{"formula": "V-Ga compound V2Ga", "sg": "Cmcm, no. 63", "xc": "r2SCAN+D3(BJ)-ATM", "volume [Å³ per atom]": 13}
{"formula": "Cu-Pt-Ni-Al compound CuPtNi2Al2", "sg": "Amm2, no. 38", "case": "ε = +1.6% along [001], all other strain components zero", "xc": "DFT (LDA)", "density of states within about 0.2 eV of the Fermi level [states/eV per atom]": 0.448}
{"formula": "Pt-Cu-Ga compound Pt2Cu2Ga", "sg": "R-3m, no. 166", "xc": "r2SCAN+rVV10", "formation energy [eV per atom]": -0.1}
{"formula": "C12H10I2ZnN2O4", "sg": "P-1, no. 2", "xc": "GW (G0W0@r2SCAN)", "computed band gap [eV]": 3.9}
{"formula": "Ga2Al5Sb7 (gallium aluminum antimonide)", "sg": "R3m, no. 160", "case": "(0001)-plane biaxial strain: -1%", "xc": "DFT-PBEsol", "hole mass (harmonic mean over directions) [m_e]": 0.127, "energy relative to the unstrained cell [meV/atom]": 2.209, "mean in-plane stress, positive in tension [GPa]": -1.201}
{"formula": "ordered Hf2.5Zr0.5CP", "sg": "Amm2, no. 38", "case": "(100)-plane biaxial strain: +3%", "xc": "hybrid DFT (HSE06)", "density of states within about 0.2 eV of the Fermi level [states/eV per atom]": 0.324, "energy relative to the unstrained cell [meV/atom]": 28.68, "mean in-plane stress, positive in tension [GPa]": 9.149}
{"formula": "Pb2Hg3Se2Te3", "sg": "C2/m, no. 12", "xc": "DFT (LDA)", "density of states within about 0.2 eV of the Fermi level [states/eV per atom]": 0.130}
{"formula": "C4F6", "sg": "R-3m, no. 166", "case": "(0001)-plane biaxial strain: +2%", "xc": "PBEsol+D3(BJ)", "volume [Å³ per atom]": 12}
{"formula": "Mn-Fe-Pt-Co compound Mn2FePtCo2", "sg": "P4mm, no. 99", "xc": "WC", "magnetic moment [μB per atom]": 2.1}
{"formula": "Mn2PbAl", "sg": "P4/mmm", "case": "on the lattice of Mn2GaAl", "xc": "HSE03", "magnetic moment [μB per atom]": 1.5}
{"formula": "TiSi (titanium monosilicide)", "sg": "Cmmm, no. 65", "xc": "DFT (r2SCAN)", "formation energy [eV per atom]": -0.5, "experiment": "TiSi (Pnma): formation enthalpy -39.2 kcal/mol (298 K)"}
{"formula": "Ti2ZrMoSe8 (titanium zirconium molybdenum selenide)", "sg": "C2/m, no. 12", "case": "(100)-plane biaxial strain: +3%", "xc": "r2SCAN+rVV10", "volume [Å³ per atom]": 23}
{"formula": "low cristobalite (silicon(IV) oxide)", "case": "[001]–[110] shear strain: +3%", "xc": "hybrid DFT (HSE06)", "mean distance to the nearest neighbour [Å]": 1.607, "shortest distance from Si to its first shell of neighbours [Å]": 1.605, "longest distance from Si to its first shell of neighbours [Å]": 1.614}
{"formula": "V-Hg compound VHg", "sg": "Pm-3m, no. 221", "xc": "LDA+SOC", "remark": "not the ground state; doubtful: it includes the strain energy of another functional's geometry", "energy relative to the P21/m structure [meV/atom]": 217.9}
{"formula": "NiAu2InBi", "sg": "P3m1", "xc": "DFT (r2SCAN)", "volume [Å³ per atom]": 23}
{"formula": "CaPt2AlGa", "sg": "P4/nmm", "case": "on the lattice of CaPt2AlSi", "xc": "PET-MAD-S 1.6 (machine-learned potential)", "bulk modulus [GPa]": 116}
{"formula": "TaF5", "sg": "P4/n", "case": "on the lattice of VF5", "xc": "r2SCAN+D3(BJ)", "electron effective mass [electron masses]": 2.79}
{"formula": "Pt-Sn compound PtSn4", "sg": "Ccce, no. 68", "case": "[100] axis strained uniaxially by +1%", "xc": "DFT (r2SCAN)", "density [g/cm³]": 9.261, "mean distance to the nearest neighbour [Å]": 2.810, "shortest distance from Pt to its first shell of neighbours [Å]": 2.810, "longest distance from Pt to its first shell of neighbours [Å]": 2.815, "mean transverse strain [%]": -0.269}
{"formula": "zinc-blende beryllium monosulfide", "case": "(111)-plane biaxial strain: -1.5%", "xc": "SevenNet-0 (machine-learned potential)", "volume [Å³ per atom]": 14}
{"formula": "In3Te2S2", "sg": "C2/m, no. 12", "xc": "MACE-MPA-0 (machine-learned potential)", "formation energy [eV per atom]": -0.4}
{"formula": "HfMo2N2 (hafnium molybdenum nitride)", "sg": "Immm, no. 71", "xc": "DFT (r2SCAN)", "bulk modulus [GPa]": 290}
{"formula": "Nb-Ru-Co-Al compound NbRuCoAl9", "sg": "R3, no. 146", "xc": "DFT-PBEsol", "formation energy [eV per atom]": -0.3}
{"formula": "Cr-Al compound Cr8Al", "sg": "I4/mmm, no. 139", "case": "[001] axis strained uniaxially by +1%", "xc": "DFT-PBEsol", "volume [Å³ per atom]": 11}
{"formula": "IrOBr", "sg": "Pmmn, no. 59", "xc": "DFT-PBEsol", "remark": "doubtful: it includes the strain energy of another functional's geometry", "formation energy [eV per atom]": -0.3}